Calculated properties

B3LYP-D4/C-PCM predicts that TS2 for Si–N bond cleavage in Si(OH)₃–NH₂ (silicon nitride cluster model) by OH⁻ in water (6 further explicit waters, etchant at 1 mol/L, associative path; at this point: Si-N breaks) has a Si–N_LG distance (LG: leaving group) of 2.498 angstrom and an absolute value of the imaginary frequency of 127 1/cm. r²SCAN on HSE06 geometries predicts that the complex formed by nitrogen substituting for oxygen and titanium substituting for zirconium (N_O–Ti_Zr) in monoclinic zirconium oxide (charge 0, spin 1/2, on the O site with 3 Zr at a mean 2.09 Å, about C1 symmetry, nucleus: Zr with 6 O at 2.05 to 2.25 Å and 1 N at 2.18 Å, 2.18 Å from the atom with the most spin) (remark: hardly checked against measurements for such a metal; this charge is never the stable one; the isotropic part lacks core polarization; in a test radical the isotropic part was over 25% off the all-electron value) has an anisotropic component (A∥ − A_iso)/2 of the ⁹¹Zr hyperfine tensor of -1.31 MHz. HSE06 on r²SCAN+rVV10 geometries gives polar orthorhombic (Pca21) HfO2 with N on 3.12% of the anion sites and compensating vacancies on 1.56% of the O sites ((111) film at +2% biaxial strain, Hf32O61N2 cell, uniform polarization reversal with oxygen crossing the cation planes, through Pbcm) a calculated VBM–CBM gap (at the transition state) of 4.60 eV. DFT-HSE06 predicts that the complex formed by indium substituting for hafnium and a hydrogen interstitial (In_Hf–Hᵢ) in monoclinic hafnium dioxide (charge -1, spin 1/2, about C1 symmetry, nucleus: Hf with 7 O at 2.07 to 2.25 Å, 3.2 Å from the atom with the most spin) (remark: hardly checked against measurements for such a metal; this charge is never the stable one; the orbital term is left out, and may be large; the isotropic part lacks core polarization) has a smallest-magnitude principal value of the ¹⁷⁷Hf hyperfine tensor of -6.75 MHz, a hafnium-177 hyperfine interaction tensor eigenvalue with the middle absolute value of -22.8 MHz and a ¹⁷⁷Hf principal hyperfine coupling constant (largest in magnitude) of -25.2 MHz. transition-state theory on RPBE with r²SCAN+rVV10's prefactor gives an isolated Ir adatom at the A step of stepped Re(0001) (square microfacet) (remark: the same calculation in r2SCAN+rVV10 missed its lab check on barriers) a rate constant k(25 °C) per path for hops along the step's lower edge of 2.2e-10 s⁻¹, a rate constant k(100 °C) per path for hops along the step's lower edge of 6.5e-06 s⁻¹, a rate constant k(250 °C) per path for hops along the step's lower edge of 0.81 s⁻¹ and a rate constant k(400 °C) per path for hops along the step's lower edge of 540 s⁻¹. r²SCAN+rVV10//rev-vdW-DF2 predicts that the reaction AlH2(N(CH3)3)* → AlH2* + N(CH3)3* on Al-terminated D023-ZrAl3(110) (remark: this method puts whole depositions too far uphill) has a reaction energy relative to isolated adsorbed species, without coadsorbate interactions of 0.12 eV. DFT-r2SCAN gives a Ga atom (bonded to 4 O; 2.56 Å from the defect) at interstitial H (charge +1; as a hydroxyl; nearest metals Zn at 2.3 Å, Ga at 2.5 Å, Ga at 2.6 Å, Zn at 2.7 Å and Ga at 3.1 Å) in amorphous In-Ga-Zn-O (In:Ga:Zn = 1:3:6) (remark: not checked against measurements; a learned potential made the glass; without the cell's charged background, about 0.2 eV higher per unit of positive charge; with the core hole its sign may differ) an initial-state gallium 1s core-electron binding energy minus its mean value in the film without defects of 0.33 eV and a Ga 1s binding energy shift without final-state effects, relative to the same atom in the absence of the defect of 0.04 eV. DFT-HSE06 predicts that a Ga dangling bond with three N back-bonds plus an added H atom near the interface between HfO₂ and GaN(0001) (d = 0.7 Å into GaN, interface 1: Ga-polar GaN(0001)/HfO₂) (remark: one site in one model) has a net spin polarization N↑ − N↓ in charge state 0 of 0.00 μ_B.